Computed values

## Rb2SrOsO6 (Fm-3m)
HSE06 results
calculated band gap Eg: 2.18 eV